Simulation summary

Task: estimate the rev-vdW-DF2 result for the reaction Ti(CH3)Cl3* → Ti(CH2)Cl3* + H* on Al-terminated γ-TiAl(110) precovered with 8.8 Cl per nm² (slab area 1.37 × 10⁻¹⁴ cm² per cell) (remark: this method missed its lab check on clean surfaces' barriers; the surface itself rearranges; the layer rearranges into a lower form than its reference; an adsorbed state may be short-lived; the layer has a lower arrangement that the search missed; counts from the reactant's rearranged layer; the search may have missed a lower arrangement of the layer; may include a further rebuilding of the surface; the layer is metastable).
Answer: activation barrier from the adsorbed reactant 1.31 eV

Q: What does hybrid DFT (HSE06) give for a C–Ga defect pair (C_O–Ga_Al) in corundum (Al2O3) (charge +3, spin 1/2, about C1 symmetry, nucleus: C with 2 O at 1.40 to 1.42 Å, 1 Ga at 2.12 Å and 1 Al at 2.16 Å, part of the defect and with the most spin)?
A: The isotropic ¹³C hyperfine coupling a is 95.2 MHz, the axial ¹³C hyperfine coupling b (A∥ = a + 2b) is 69.1 MHz, the net spin on the atom (in its Voronoi cell) is 0.586 electrons, the net s spin on the atom (in its PAW sphere) is 0.025 electrons and the net p spin on the atom (in its PAW sphere) is 0.347 electrons.

Task: estimate the PBEsol ΔSCF on r²SCAN+rVV10 geometries result for a C atom (bonded to 2 C and N) of intact adsorbed aniline on amorphous Si3N4 surface with F and NH densities of 4.3 and 4.3 nm⁻², respectively (adsorbed at a surface density of 0.86 × 10¹⁴ per cm²) (remark: its lab check passed, but had no case like this; one small patch, and a learned potential made the glass; the surface is metastable, as it has a lower form).
Answer: core-level C 1s binding energy (from the vacuum level of the adsorbate-free surface, calibrated to one measured line) 291.27 eV

Q: What does HSE06 on r²SCAN geometries give for an O atom (bonded to 3 Ga; 3.46 Å from the defect) at interstitial H (charge +1; as a hydroxyl; nearest metals Ga at 2.5 Å, Ga at 2.6 Å, In at 2.8 Å, Ga at 2.8 Å and In at 2.9 Å) in amorphous In-Ga-O with In:Ga = 1:5 (remark: such values missed their lab check; a learned potential made the glass)?
A: The quadrupole coupling C_Q of ¹⁷O is 4.28 MHz.

Q: What does LAK with a full core hole on r²SCAN geometries give for an O atom (of a hydroxyl; neighbours Ga at 1.87 Å (which has 4 O), In at 2.17 Å (6 O); H at 0.983 Å; 0.98 Å from the defect) at interstitial H (charge +1; as a hydroxyl; nearest metals Ga at 2.3 Å, In at 2.6 Å, In at 2.8 Å, Ga at 3.1 Å and In at 3.2 Å) in amorphous phase of In-Ga-Zn-O with 2:1:1 cation stoichiometry (remark: such values missed their lab check; a learned potential made the glass; includes a lasting rearrangement of the glass)?
A: The shift of the onset of the O K-edge absorption (relative to the same atom without the defect) is 2.71 eV and the shift of the centroid of the O K-edge absorption (relative to the same atom without the defect) is 1.02 eV.

Q: What does collision-limit rate theory on PBE0-D3(BJ)//ωB97X-D3(BJ) give for the protonolysis reaction TiH3Br(g) + H2(g) → TiH4(g) + HBr(g) (remark: the same calculation in ωB97M-V missed its lab check on rates; no saddle was found, and the real rate may be far lower)?
A: The log10 of an upper bound on the rate constant in cm³ molecule⁻¹ s⁻¹ (100 °C, high-pressure limit) is -37.1, the log10 of an upper bound on the rate constant in cm³ molecule⁻¹ s⁻¹ (200 °C, high-pressure limit) is -31.1, the log10 of an upper bound on the rate constant in cm³ molecule⁻¹ s⁻¹ (300 °C, high-pressure limit) is -27.2 and the log10 of an upper bound on the rate constant in cm³ molecule⁻¹ s⁻¹ (400 °C, high-pressure limit) is -24.5.

Task: estimate the LAK on r²SCAN geometries result for an In atom (with a share of the trapped electrons; neighbours O at 2.12, 2.16, 2.31 and 2.39 Å; nearest metal Zn at 3.13 Å; 1.86 Å from the defect) at an O vacancy (charge 0; the missing O was bonded to 4 In; nearest metals In at 1.9 Å, In at 2.3 Å, In at 2.6 Å, In at 2.6 Å and In at 2.8 Å) in amorphous phase of In-Ga-Zn-O with 3:1:1 cation stoichiometry (remark: such values missed their lab check, which had only other elements; a learned potential made the glass; it may ionize in a larger cell).
Answer: quadrupole coupling C_Q of ¹¹⁵In -179 MHz and field-gradient asymmetry η 0.52

Task: estimate the r²SCAN+rVV10//rev-vdW-DF2 result for the reaction AlH(CH3)2* → Al(CH3)2* + H* on Al/Sc-terminated Al3Sc(111) precovered with 2.5 (MeCp) per nm² (slab area 2.03 × 10⁻¹⁴ cm² per cell) (remark: the same calculation in rev-vdW-DF2 missed its lab check on clean surfaces' barriers; the surface itself rearranges; the layer rearranges into a higher form than its reference, and a lower one may exist; may include a further rebuilding of the surface).
Answer: activation barrier from the adsorbed reactant 0.25 eV, reverse activation barrier from the separately adsorbed products 0.46 eV and energy of the transition state relative to the gas-phase reactant -1.12 eV

Task: estimate the DFT (r2SCAN) result for a self-supporting film (orientation (10-10), thickness 0.79 nm) of NbSi2 (P6222) (11 atomic planes, both surfaces truncated at the Si plane 0.66 Å above the next Si plane, current in the [1-210] direction at 300 K) (remark: not checked against measurements).
Answer: ballistic conductance per width (Fermi level shifted by -0.2 eV) 4.03 G₀/nm, ballistic conductance per width (Fermi level shifted by -0.1 eV) 2.88 G₀/nm, ballistic conductance per width (Fermi level shifted by +0.1 eV) 2.23 G₀/nm and ballistic conductance per width (Fermi level shifted by +0.2 eV) 2.22 G₀/nm

Q: What does r²SCAN+rVV10 give for the band of the antisymmetric C-H stretch of CH3 bonded to Pt (4 modes per cell) at the reacting site after the step Pt(MeCp)Me3 → Pt(MeCp)Me2* + Me* on pristine Ir(111) slab (computational cell 1.0 nm² in area) (remark: such values missed their lab check in r2SCAN+rVV10; other bonds also changed, which the equation doesn't show; the product may have lower forms)?
A: The harmonic wavenumber of the band's lowest mode is 3095 cm-1 and the harmonic wavenumber of the band's highest mode is 3118 cm-1.

Task: estimate the harmonic transition-state theory on RPBE//rev-vdW-DF2 result for the reaction Ru(EtCp)(dmpd)* → Ru(CH3C(CH2)CHC(CH2)CH2)(EtCp)* + H* on Ru(10-15) precovered with 1.2 (EtCp) per nm² (1.69 nm² cell, dmpd: 2,4-dimethylpentadienyl) (remark: may be too fast, as any rise to the separated fragments isn't counted).
Answer: log10 of the forward rate constant in s⁻¹ (200 °C) 4.5, log10 of the forward rate constant in s⁻¹ (300 °C) 5.9, log10 of the forward rate constant in s⁻¹ (400 °C) 7.0 and log10 of the reaction probability per collision from the gas (300 °C, if the layer doesn't block it) -5.6

Task: estimate the HSE06 on r²SCAN+rVV10 geometries result for polar o-ZrO2 co-doped with cation-site V (12.5%) and anion-site N (6.25%) (σ = 0, Zr28V4O60N4 SQS (one configuration), lowest path found for P reversal of 32 f.u., no constraint on the path) (remark: not checked against measurements; the polar phase is strongly distorted; a more distorted form of the stress-free polar phase is lower; its saddle is one of uniform reversal).
Answer: switching barrier 23.0 meV per formula unit